DFT (PBEsol) run on BaCa4Sr8, (100) slab, about 7 Å thick (on the ordered crystal's own axes), with Eu for the outermost Ca finished: magnetic moment = 1.15 μB/atom
HISS run on tetragonal FeIrPt6(100) (No. 139), 9.6 Å film finished: magnetic moment = 0.78 μB/atom
DFT (PBEsol) run on tetragonal gadolinium copper oxide (Gd2CuO4) (No. 139) finished: magnetic moment = 2.00 μB/atom
MS-B86bl run on tetragonal AsCeORu (No. 129) finished: magnetic moment = 0.18 μB/atom
HSE06 hybrid DFT run on hexagonal CdEuSn (No. 186) finished: magnetic moment = 2.35 μB/atom
HSE06 hybrid DFT run on tetragonal As2Fe4Sc (No. 136) finished: magnetic moment = 1.50 μB/atom
r2SCAN meta-GGA run on tetragonal GdPtSi (No. 109) finished: magnetic moment = 2.44 μB/atom
rVV10 run on Zr3VTe8 (R-3m), sheet, 2 layers finished: magnetic moment = 0.13 μB/atom
DFT (PBEsol) run on WCo5 (P-62m), (10-10) surface, 15.1 Å film finished: magnetic moment = 0.71 μB/atom
HISS run on monoclinic Au10Co2In3Sn (No. 8) finished: magnetic moment = 0.24 μB/atom
LAK run on Mg2MnI6 (P-31m) finished: magnetic moment = 0.56 μB/atom
r2SCAN meta-GGA run on orthorhombic MnPbSn (No. 46) finished: magnetic moment = 1.08 μB/atom
MS1 run on orthorhombic Fe3Pd2Rh (No. 65) finished: magnetic moment = 1.76 μB/atom
HSE06 hybrid DFT run on HNiOCl (R3m), (010) surface, 4.9 Å film finished: magnetic moment = 0.50 μB/atom
r2SCAN meta-GGA run on tetragonal Cr3Rh4(100) (No. 139), 6.6 Å film (remark: doubtful) finished: magnetic moment = 0.12 μB/atom
r2SCAN meta-GGA run on Co2Te2ClBr (Pmm2), sheet, 1 layer finished: magnetic moment = 0.04 μB/atom
TASK run on CeClTe, (001) slab, about 8 Å thick, with Se for the outermost Te finished: magnetic moment = 0.33 μB/atom
HSE06 hybrid DFT run on tetragonal CoMnSn4(100) (No. 97), 6.4 Å film finished: magnetic moment = 0.80 μB/atom
r2SCAN meta-GGA run on tetragonal Fe2NbV (No. 123) (remark: doubtful) finished: magnetic moment = 0.43 μB/atom
DFT (PBEsol) run on Pt3Ga, (101) film, about 9 Å thick, with Co for the outermost Pt finished: magnetic moment = 0.52 μB/atom
DFT-LDA run on tetragonal Fe3Ni2Pt(110) (No. 123), 3.6 Å film finished: magnetic moment = 1.83 μB/atom
HSE06 hybrid DFT run on U3Pd2PtIn3 (P-6) finished: magnetic moment = 0.78 μB/atom
vdW-DF2 run on MnMoPtNi (Pmmm) (remark: doubtful) finished: magnetic moment = 0.26 μB/atom
HSE12 run on FeGeRh2, (100) slab, about 8 Å thick (on the ordered crystal's own axes), with Ru for the outermost Fe finished: magnetic moment = 0.98 μB/atom
SCAN run on BaCaCoWO6 (F-43m) finished: magnetic moment = 0.30 μB/atom
DFT-LDA run on hexagonal IrMn5(10-10) (No. 189), 3.8 Å film (remark: doubtful) finished: magnetic moment = 1.00 μB/atom
BEEF-vdW run on Co3Ti, (0001) slab, about 8 Å thick, with Mn for the outermost Ti finished: magnetic moment = 1.14 μB/atom
r2SCAN meta-GGA run on monoclinic CHo2O2P2 (No. 12) finished: magnetic moment = 1.14 μB/atom
DFT (PBEsol) run on tetragonal Co2IrPt(100) (No. 129), 7.4 Å film finished: magnetic moment = 0.99 μB/atom
DFT (PBEsol) run on LaNiSi2, (11-20) slab, about 8 Å thick (on the ordered crystal's own axes), with Nd for the outermost La finished: magnetic moment = 0.43 μB/atom
HSE06 hybrid DFT run on Co2PtNi3Al6, (100) film, about 12 Å thick ({102} on the underlying tetragonal axes), with Cu for the outermost Co finished: magnetic moment = 0.12 μB/atom
r2SCAN meta-GGA run on tetragonal Co2PdPt(110) (No. 123), 3.7 Å film finished: magnetic moment = 1.26 μB/atom